Simulation summary

[PBEsol] AlB2P3 (P3m1, No. 156), Ge_P center (site 4 of 6), 1-in-18 replacement: near-Fermi-level density of states (DOS, window half-width ≈ 0.4 eV) = 0.165 states/eV per atom